DFT (LDA) run on Ti4GeC3 in P-43m finished: theoretical E_gap (HOMO-LUMO) = 0.000 eV
DFT-PBE run on Sr₂LaRuO₆ (strontium lanthanum ruthenium oxide) in R-3, Sc_{La}, 1 in 4 (remark: not the ground state; doubtful: the moment doesn't fit the electron count, so bands are partly filled on this k-mesh) finished: theoretical E_gap (HOMO-LUMO) = 0.000 eV
MS2 run on hafnium carbide (HfC) in P6₃mc, N_{C} (5-fold site), 1 in 16 finished: theoretical E_gap (HOMO-LUMO) = 0.000 eV
DFT-PBE run on As2 Ga3 P1 in P3m1, Bi_{As} (site 1 of 2), under +0.5% of biaxial strain in the (0001) plane ({111} on the underlying cubic axes), 25% Bi finished: theoretical E_gap (HOMO-LUMO) = 0.000 eV
DFT-PBEsol run on Y₂Sc₃N₅ (yttrium scandium nitride) in C2/m, Zr_{Y}, 25% Zr finished: theoretical E_gap (HOMO-LUMO) = 0.000 eV
SCAN run on Mo1 S3 Se1 W1, Sc_{Mo} in a sheet, 25% Sc finished: theoretical E_gap (HOMO-LUMO) = 0.093 eV
revPBE run on cubic tungsten(VI) oxide, V_{W}⁰, 32-atom cell finished: theoretical E_gap (HOMO-LUMO) = 0.000 eV
PBE+D4 run on Al4 As4 B1 Sb1 in Cm, Zn_{Al} (site 3 of 4), 25% Zn finished: theoretical E_gap (HOMO-LUMO) = 0.000 eV
r²SCAN+D3(BJ) run on trigonal tellurium, Bi_{Te}, under +1% of biaxial strain in the (0001) plane, 1 in 27 finished: theoretical E_gap (HOMO-LUMO) = 0.000 eV
DFT-PBE run on SnSi₇ (tin silicide) in P-43m, Sn_{Si}⁰ (next to 4 Si), 32-atom cell finished: theoretical E_gap (HOMO-LUMO) = 0.189 eV
DFT (LDA) run on Ge5 Si6 Sn1 in P3m1, V_{Si}⁰ (site 4 of 6), 36-atom cell (remark: doubtful: the moment doesn't fit the electron count, so bands are partly filled on this k-mesh) finished: theoretical E_gap (HOMO-LUMO) = 0.000 eV
DFT-PBE run on InGa₃AlAs₅ (indium gallium aluminum arsenide) in Cm, V_{Ga}⁰ (site 3 of 3), 30-atom cell finished: theoretical E_gap (HOMO-LUMO) = 0.000 eV
DFT-PBEsol run on indium monotelluride (InTe) in I4/mcm, V_{In}⁰ (10-fold site), 32-atom cell finished: theoretical E_gap (HOMO-LUMO) = 0.000 eV
PBE+D3(BJ) run on S1 Se1 Zr1 in P3m1, S_{Se}⁰ (site 2 of 3), 36-atom cell finished: theoretical E_gap (HOMO-LUMO) = 0.061 eV
DFT-PBEsol run on In2GaAlSb4 in P-4m2, Mg substituting for Ga, 1 in 4 finished: theoretical E_gap (HOMO-LUMO) = 0.000 eV
DFT-HSE06 run on HgZnSe₂ (mercury zinc selenide) in P3m1, Sb_{Se} (next to 3 Hg and 1 Zn), 1 in 16 finished: theoretical E_gap (HOMO-LUMO) = 0.000 eV